Relaxed structures from a DFT study of Au on Al's site at the Al core of the 90° Shockley partial in AlSb (F-43m)

They can include metastable forms and reference structures, such as a clean host or a free molecule. Learned potentials proposed many of the starting structures, and made any amorphous part.

The defect in the dipole's cell (Al287AuSb288), relaxed in r2SCAN:
576
Lattice="21.3824 -21.4636 0.0156 23.9224 21.4636 -0.0279 0 0 17.4789" pbc="T T T"
Sb 22.262 -18.338 0.017
Al 24.763 -17.434 0.023
Sb 24.642 -14.757 0.013
Sb 17.074 -14.749 0.014
Al 19.604 -13.853 0.016
Al 27.128 -13.814 0.009
Sb 11.958 -11.178 0.025
Sb 19.565 -11.172 0.012
Sb 27.093 -11.149 0.004
Al 22.093 -10.281 0.009
Sb 22.127 -7.602 0.008
Sb 29.622 -7.606 0.001
Al 17.093 -6.696 0.002
Al 24.65 -6.7 0.005
Al 32.135 -6.749 0.023
Al 9.4 -6.646 0.019
Sb 32.195 -4.072 0.022
Sb 9.33 -3.955 0.017
Sb 17.214 -4.018 -0.002
Sb 24.778 -4.019 0.003
Al 4.198 -3.116 0.021
Al 19.779 -3.133 -0.001
Al 27.304 -3.11 -0.004
Sb 20.124 -0.468 -0.003
Al 1.263 0.456 0.028
Sb 23.006 3.123 -0.003
Sb 38.591 3.087 0.016
Sb 8.336 3.153 -0.006
Sb 15.482 3.196 0.004
Al 18.018 4.011 0.002
Al 25.547 4.041 -0.002
Al 41.118 4.036 -0.006
Sb 18.153 6.683 0.007
Sb 25.679 6.717 0.002
Sb 33.324 6.652 0.038
Al 20.661 7.583 0.001
Al 28.218 7.607 0.008
Al 35.87 7.577 0.004
Sb 13.217 10.261 -0.011
Sb 20.712 10.259 0.007
Sb 28.27 10.29 0.004
Al 15.72 11.123 0.031
Al 23.217 11.175 -0.002
Al 30.805 11.19 0.018
Sb 23.192 13.855 -0.005
Sb 30.794 13.88 0.001
Al 18.189 14.672 -0.007
Al 25.705 14.759 -0.007
Sb 25.602 17.437 -0.015
Al 20.555 18.313 -0.016
Sb 3.824 -0.448 0.1
Al 8.914 0.509 0.085
Al 33.298 3.948 0.091
Sb 15.696 13.782 0.076
Al 34.717 -3.277 0.216
Al 14.846 0.591 0.221
Sb 35.252 -0.667 0.738
Au 12.676 0.564 1.523
Sb 37.899 -0.665 1.935
Sb 13.31 -3.912 2.043
Al 13.261 -6.611 2.128
Sb 31.339 -0.498 2.128
Al 26.454 0.469 2.105
Sb 11.882 3.156 2.116
Al 9.478 7.65 2.127
Sb 18.496 -18.324 2.196
Al 21.011 -17.422 2.201
Sb 20.878 -14.749 2.196
Sb 28.372 -14.717 2.174
Al 15.757 -13.893 2.199
Al 23.392 -13.856 2.195
Sb 15.752 -11.192 2.192
Sb 23.347 -11.181 2.19
Sb 30.827 -11.163 2.17
Al 33.348 -10.353 2.185
Al 18.292 -10.283 2.198
Al 25.854 -10.275 2.192
Al 10.693 -10.236 2.213
Sb 33.339 -7.705 2.189
Sb 18.332 -7.594 2.202
Sb 25.882 -7.602 2.187
Sb 10.709 -7.525 2.205
Al 20.875 -6.706 2.193
Al 28.393 -6.716 2.182
Sb 5.529 -3.98 2.211
Sb 21.005 -4.025 2.196
Sb 28.491 -4.039 2.18
Al 38.264 -3.307 2.192
Al 31.003 -3.174 2.202
Al 15.929 -3.081 2.155
Al 23.548 -3.114 2.182
Al 8.065 -3.022 2.244
Sb 16.361 -0.428 2.204
Sb 23.89 -0.445 2.161
Al 18.913 0.449 2.17
Al 5.18 0.469 2.239
Al 42.81 0.475 2.154
Sb 4.627 3.117 2.187
Sb 19.246 3.112 2.181
Sb 26.822 3.132 2.169
Al 37.184 3.894 2.197
Al 21.767 4.021 2.178
Al 29.404 4.002 2.18
Al 7.084 4.085 2.157
Al 14.302 4.134 2.192
Sb 37.134 6.612 2.182
Sb 21.907 6.696 2.184
Sb 29.498 6.69 2.185
Sb 14.438 6.779 2.191
Al 16.946 7.598 2.195
Al 24.423 7.613 2.184
Al 32.055 7.564 2.231
Sb 16.972 10.256 2.21
Sb 24.48 10.292 2.185
Sb 32.089 10.271 2.202
Al 19.467 11.155 2.191
Al 27.004 11.198 2.186
Sb 19.434 13.825 2.191
Sb 26.992 13.882 2.181
Al 21.926 14.739 2.18
Al 29.521 14.798 2.188
Sb 21.812 17.414 2.168
Al 24.303 18.329 2.165
Sb 23.952 21.002 2.17
Al 35.834 -6.858 2.302
Sb 34.533 3.038 2.326
Sb 35.798 -4.205 2.43
Sb 7.814 -0.338 2.379
Al 33.788 0.458 2.659
Sb 12.799 -0.448 4.058
Al 38.915 0.455 4.237
Sb 14.508 -7.532 4.346
Al 12.177 -3.021 4.307
Sb 41.503 -0.462 4.276
Sb 27.581 -0.45 4.327
Al 1.287 0.462 4.348
Al 30.088 0.465 4.256
Sb 15.534 3.116 4.33
Al 41.112 4.026 4.345
Al 10.732 4.169 4.283
Sb 10.706 6.817 4.318
Al 20.556 18.333 4.346
Sb 22.267 -18.336 4.383
Al 24.768 -17.434 4.387
Sb 17.072 -14.761 4.377
Sb 24.636 -14.762 4.379
Al 19.602 -13.863 4.379
Al 27.133 -13.861 4.374
Sb 11.96 -11.189 4.39
Sb 19.568 -11.183 4.375
Sb 27.078 -11.194 4.373
Al 22.094 -10.288 4.374
Al 29.58 -10.317 4.361
Al 14.49 -10.24 4.368
Sb 29.573 -7.663 4.368
Sb 22.131 -7.61 4.371
Al 32.095 -6.89 4.374
Al 17.068 -6.658 4.38
Al 24.649 -6.701 4.369
Al 9.456 -6.547 4.396
Sb 32.09 -4.254 4.364
Sb 39.491 -4.102 4.405
Sb 17.156 -3.966 4.384
Sb 24.774 -4.025 4.362
Sb 9.494 -3.819 4.405
Al 4.168 -3.125 4.38
Al 19.744 -3.11 4.372
Al 27.294 -3.122 4.359
Sb 3.824 -0.452 4.359
Sb 20.075 -0.442 4.403
Al 22.652 0.457 4.362
Sb 23.014 3.122 4.357
Sb 30.657 3.097 4.392
Sb 38.566 3.113 4.362
Sb 8.246 3.274 4.379
Al 18.032 4.008 4.372
Al 25.556 4.033 4.353
Sb 33.319 6.64 4.443
Sb 18.161 6.682 4.377
Sb 25.69 6.715 4.361
Al 20.665 7.582 4.37
Al 28.229 7.614 4.364
Al 35.871 7.562 4.375
Al 13.208 7.651 4.369
Sb 13.209 10.299 4.375
Sb 20.711 10.255 4.37
Sb 28.287 10.305 4.366
Al 15.728 11.109 4.402
Al 23.214 11.172 4.37
Al 30.825 11.222 4.377
Sb 15.716 13.759 4.446
Sb 23.185 13.849 4.365
Sb 30.842 13.927 4.367
Al 18.19 14.691 4.385
Al 25.695 14.752 4.361
Sb 25.581 17.427 4.351
Al 15.25 0.437 4.465
Al 33.285 3.935 4.511
Al 34.512 -3.302 4.607
Al 8.855 0.688 4.704
Sb 34.006 -0.68 5.145
Al 11.196 0.666 5.819
Sb 31.345 -0.666 6.309
Sb 11.9 3.19 6.447
Sb 15.774 -11.162 6.548
Sb 18.348 -7.591 6.547
Sb 21.017 -4.026 6.541
Al 30.955 -3.298 6.537
Al 23.558 -3.114 6.546
Sb 37.909 -0.51 6.475
Sb 23.9 -0.448 6.538
Al 26.43 0.485 6.527
Al 42.795 0.459 6.464
Sb 26.801 3.146 6.548
Al 21.783 4.015 6.546
Al 29.367 4.033 6.549
Al 14.392 4.05 6.524
Sb 14.431 6.717 6.535
Al 9.471 7.649 6.514
Al 24.43 7.601 6.549
Sb 26.971 13.856 6.546
Al 21.928 14.747 6.547
Al 29.495 14.759 6.545
Sb 21.815 17.426 6.534
Al 24.308 18.339 6.535
Sb 23.978 21.016 6.504
Sb 18.47 -18.338 6.56
Al 20.992 -17.436 6.565
Sb 20.866 -14.76 6.567
Sb 28.359 -14.71 6.581
Al 23.382 -13.868 6.565
Al 15.802 -13.849 6.563
Sb 23.335 -11.191 6.562
Sb 30.825 -11.159 6.553
Al 18.311 -10.272 6.557
Al 25.842 -10.288 6.554
Al 33.339 -10.324 6.577
Al 10.695 -10.244 6.575
Sb 33.335 -7.673 6.586
Sb 25.861 -7.618 6.557
Sb 10.71 -7.535 6.574
Al 28.372 -6.751 6.554
Al 35.842 -6.848 6.64
Al 20.888 -6.703 6.552
Al 13.266 -6.625 6.562
Sb 28.44 -4.086 6.554
Sb 5.474 -4.029 6.56
Sb 13.324 -3.928 6.562
Al 38.228 -3.192 6.567
Al 7.987 -3.064 6.561
Al 15.925 -3.045 6.603
Sb 7.392 -0.442 6.644
Al 4.906 0.45 6.607
Al 18.839 0.448 6.623
Sb 4.6 3.126 6.567
Sb 19.264 3.108 6.553
Al 37.28 4.015 6.584
Al 7.065 4.093 6.581
Sb 21.914 6.693 6.553
Sb 29.484 6.713 6.558
Sb 37.193 6.699 6.558
Al 16.936 7.582 6.563
Al 32.037 7.594 6.598
Sb 16.966 10.244 6.585
Sb 24.477 10.28 6.552
Sb 32.082 10.29 6.57
Al 19.468 11.136 6.557
Al 26.999 11.177 6.551
Sb 19.446 13.802 6.555
Sb 35.811 -4.195 6.719
Sb 34.739 3.087 6.702
Sb 16.25 -0.376 6.781
Al 35.476 0.502 7.024
Sb 11.139 -0.441 8.308
Al 11.8 -3.038 8.628
Al 39.166 0.445 8.607
Al 30.34 0.461 8.611
Al 10.746 4.114 8.645
Al 27.118 -13.81 8.748
Sb 19.566 -11.173 8.748
Sb 27.088 -11.146 8.745
Al 14.503 -10.28 8.742
Al 22.093 -10.28 8.747
Al 29.597 -10.265 8.733
Sb 14.55 -7.592 8.717
Sb 22.126 -7.599 8.744
Sb 29.619 -7.599 8.743
Al 17.099 -6.7 8.741
Al 24.649 -6.696 8.742
Sb 39.485 -4.128 8.726
Sb 17.231 -4.024 8.732
Sb 24.776 -4.014 8.737
Al 19.794 -3.13 8.738
Al 27.301 -3.106 8.732
Sb 20.177 -0.47 8.732
Sb 41.676 -0.467 8.691
Sb 27.741 -0.444 8.654
Al 22.694 0.461 8.721
Sb 8.304 3.123 8.729
Sb 23.02 3.127 8.736
Sb 30.685 3.117 8.71
Sb 15.636 3.272 8.734
Al 25.555 4.041 8.737
Al 41.12 4.033 8.734
Al 18.125 4.086 8.741
Sb 18.201 6.741 8.747
Sb 25.682 6.716 8.741
Sb 10.707 6.768 8.686
Al 13.215 7.607 8.719
Al 20.7 7.618 8.74
Al 28.218 7.602 8.747
Al 35.869 7.574 8.744
Sb 13.213 10.259 8.728
Sb 20.727 10.285 8.746
Sb 28.264 10.282 8.743
Al 23.23 11.188 8.737
Sb 23.193 13.864 8.734
Sb 30.774 13.86 8.74
Al 18.189 14.673 8.732
Al 25.704 14.76 8.732
Sb 25.589 17.436 8.723
Al 20.558 18.314 8.724
Sb 22.246 -18.341 8.756
Al 24.743 -17.433 8.759
Sb 17.076 -14.753 8.752
Sb 24.633 -14.756 8.753
Al 19.606 -13.855 8.754
Sb 11.959 -11.182 8.764
Al 9.375 -6.673 8.759
Al 32.134 -6.747 8.763
Sb 32.195 -4.069 8.762
Sb 9.282 -3.994 8.759
Al 4.181 -3.121 8.757
Sb 3.789 -0.456 8.835
Al 8.656 0.433 8.803
Al 1.241 0.452 8.768
Sb 38.592 3.085 8.755
Al 33.296 3.947 8.83
Sb 33.322 6.65 8.777
Al 15.718 11.122 8.769
Al 30.797 11.175 8.757
Sb 15.696 13.782 8.815
Al 34.719 -3.277 8.956
Al 15.106 0.681 9.036
Sb 35.254 -0.666 9.478
Al 12.741 0.67 10.104
Sb 37.902 -0.665 10.675
Sb 13.33 -3.907 10.755
Al 26.461 0.47 10.85
Sb 11.935 3.169 10.804
Sb 18.494 -18.326 10.94
Al 21.009 -17.423 10.946
Sb 20.876 -14.75 10.938
Sb 28.361 -14.718 10.912
Al 15.76 -13.901 10.939
Al 23.389 -13.856 10.938
Sb 15.757 -11.203 10.931
Sb 23.344 -11.18 10.931
Sb 30.824 -11.165 10.909
Al 33.345 -10.353 10.923
Al 18.296 -10.289 10.937
Al 25.851 -10.271 10.932
Sb 33.338 -7.705 10.928
Sb 18.339 -7.6 10.939
Sb 25.879 -7.597 10.927
Sb 10.713 -7.526 10.939
Al 20.88 -6.706 10.933
Al 28.389 -6.709 10.923
Al 13.268 -6.611 10.856
Sb 5.5 -3.997 10.95
Sb 21.014 -4.025 10.936
Sb 28.488 -4.032 10.919
Al 38.265 -3.308 10.933
Al 31.001 -3.172 10.941
Al 15.972 -3.073 10.891
Al 23.554 -3.111 10.923
Sb 31.334 -0.496 10.866
Sb 23.902 -0.443 10.91
Al 19.044 0.443 10.944
Al 42.817 0.473 10.903
Sb 4.604 3.115 10.924
Sb 19.29 3.118 10.927
Sb 26.823 3.134 10.914
Al 37.184 3.892 10.937
Al 21.797 4.028 10.927
Al 29.404 4.003 10.922
Al 7.06 4.083 10.877
Al 14.378 4.151 10.888
Sb 37.134 6.61 10.921
Sb 21.922 6.703 10.926
Sb 29.498 6.691 10.927
Sb 14.447 6.794 10.925
Al 9.468 7.647 10.861
Al 16.959 7.608 10.931
Al 24.434 7.615 10.927
Sb 16.974 10.265 10.95
Sb 24.482 10.294 10.926
Sb 32.09 10.271 10.942
Al 19.471 11.16 10.931
Al 27.003 11.194 10.927
Sb 19.435 13.829 10.932
Sb 26.983 13.875 10.922
Al 21.928 14.742 10.922
Al 29.509 14.784 10.927
Sb 21.812 17.416 10.911
Al 24.303 18.331 10.91
Sb 23.962 21.004 10.93
Al 10.696 -10.238 10.953
Al 35.834 -6.859 11.042
Al 8.026 -3.047 10.981
Sb 16.555 -0.452 10.971
Al 5.106 0.46 10.996
Al 32.056 7.564 10.972
Sb 7.698 -0.376 11.145
Sb 34.531 3.038 11.065
Sb 35.799 -4.206 11.169
Al 33.785 0.458 11.396
Sb 12.801 -0.426 12.602
Al 12.175 -3.013 12.995
Sb 41.502 -0.462 13.021
Al 30.089 0.465 12.999
Al 38.915 0.455 12.978
Al 10.721 4.137 13
Sb 10.713 6.791 13.032
Sb 22.269 -18.337 13.13
Al 24.77 -17.435 13.134
Sb 17.072 -14.762 13.12
Sb 24.634 -14.764 13.123
Al 19.602 -13.863 13.121
Al 27.131 -13.86 13.115
Sb 11.961 -11.191 13.129
Sb 19.569 -11.184 13.117
Sb 27.076 -11.193 13.112
Al 22.094 -10.289 13.116
Al 29.577 -10.314 13.098
Al 14.493 -10.248 13.102
Sb 29.571 -7.661 13.105
Sb 22.132 -7.61 13.113
Sb 14.517 -7.542 13.07
Al 32.094 -6.889 13.114
Al 17.077 -6.669 13.118
Al 24.649 -6.7 13.111
Al 9.461 -6.548 13.128
Sb 32.089 -4.253 13.102
Sb 39.491 -4.103 13.147
Sb 17.178 -3.981 13.118
Sb 24.774 -4.024 13.106
Sb 9.495 -3.816 13.128
Al 4.168 -3.126 13.128
Al 19.761 -3.112 13.115
Al 27.294 -3.12 13.102
Sb 27.581 -0.448 13.074
Al 15.276 0.422 13.117
Al 1.297 0.462 13.118
Al 22.69 0.457 13.131
Sb 15.541 3.11 13.052
Sb 23.021 3.125 13.115
Sb 30.657 3.098 13.134
Sb 38.566 3.113 13.103
Sb 8.233 3.263 13.093
Al 18.04 4.007 13.099
Al 25.562 4.036 13.103
Al 41.113 4.025 13.088
Sb 18.162 6.681 13.114
Sb 25.693 6.717 13.107
Al 13.209 7.649 13.102
Al 20.668 7.582 13.108
Al 28.231 7.616 13.108
Al 35.871 7.561 13.115
Sb 13.206 10.297 13.113
Sb 20.712 10.255 13.111
Sb 28.29 10.307 13.107
Al 15.727 11.107 13.143
Al 23.215 11.173 13.111
Al 30.828 11.224 13.117
Sb 23.186 13.85 13.107
Sb 30.845 13.93 13.105
Al 18.189 14.69 13.127
Al 25.696 14.752 13.105
Sb 25.581 17.428 13.096
Al 20.556 18.333 13.089
Sb 3.839 -0.45 13.159
Sb 20.129 -0.448 13.192
Sb 33.319 6.64 13.184
Sb 15.715 13.757 13.187
Al 34.511 -3.302 13.346
Al 33.285 3.935 13.251
Al 8.837 0.674 13.396
Sb 34.005 -0.681 13.883
Al 11.228 0.707 14.382
Sb 31.347 -0.667 15.05
Sb 37.905 -0.511 15.213
Al 42.792 0.46 15.21
Sb 11.875 3.201 15.178
Al 14.366 4.048 15.23
Al 9.482 7.642 15.235
Sb 18.472 -18.336 15.303
Al 20.995 -17.435 15.311
Sb 20.867 -14.76 15.309
Sb 28.369 -14.708 15.315
Al 23.383 -13.868 15.308
Al 15.801 -13.846 15.304
Sb 15.772 -11.159 15.288
Sb 23.335 -11.192 15.304
Sb 30.829 -11.164 15.28
Al 18.311 -10.273 15.299
Al 25.843 -10.29 15.295
Al 33.341 -10.325 15.316
Al 10.696 -10.242 15.314
Sb 33.334 -7.674 15.324
Sb 18.349 -7.593 15.293
Sb 25.862 -7.62 15.297
Sb 10.714 -7.53 15.308
Al 28.373 -6.753 15.295
Al 20.888 -6.706 15.296
Al 13.271 -6.632 15.274
Sb 28.441 -4.088 15.294
Sb 5.497 -4.015 15.301
Sb 21.019 -4.03 15.29
Sb 13.337 -3.935 15.25
Al 30.956 -3.299 15.277
Al 38.226 -3.193 15.307
Al 8.018 -3.058 15.302
Al 15.93 -3.068 15.323
Al 23.56 -3.118 15.293
Sb 23.914 -0.452 15.306
Al 26.44 0.485 15.281
Sb 4.625 3.126 15.309
Sb 19.229 3.102 15.3
Sb 26.805 3.146 15.295
Al 21.761 4.01 15.294
Al 29.37 4.035 15.293
Al 37.28 4.016 15.323
Al 7.088 4.096 15.316
Sb 14.425 6.714 15.27
Sb 21.903 6.689 15.295
Sb 29.486 6.715 15.301
Sb 37.193 6.7 15.298
Al 16.93 7.575 15.299
Al 24.424 7.6 15.291
Al 32.038 7.596 15.34
Sb 16.964 10.238 15.326
Sb 24.477 10.28 15.293
Sb 32.084 10.294 15.31
Al 19.465 11.131 15.297
Al 27.001 11.182 15.292
Sb 19.445 13.798 15.297
Sb 26.981 13.863 15.287
Al 21.927 14.745 15.289
Al 29.507 14.77 15.286
Sb 21.816 17.425 15.277
Al 24.309 18.338 15.28
Sb 23.974 21.015 15.259
Al 35.842 -6.848 15.38
Al 18.794 0.446 15.359
Al 4.998 0.458 15.384
Sb 34.739 3.087 15.441
Sb 35.81 -4.195 15.458
Sb 7.526 -0.42 15.458
Sb 16.164 -0.392 15.487
Al 35.474 0.502 15.762
Sb 11.476 -0.413 16.868
Al 39.159 0.446 17.345
Al 11.88 -3.042 17.35
Sb 41.665 -0.469 17.428
Sb 27.752 -0.449 17.4
Al 30.347 0.46 17.353
Al 10.777 4.141 17.427
Sb 10.713 6.789 17.416
Al 14.5 -10.269 17.479
Al 29.603 -10.274 17.468
Sb 14.54 -7.578 17.453
Sb 39.483 -4.129 17.465
Al 22.659 0.459 17.463
Sb 30.69 3.117 17.45
Al 13.22 7.61 17.462
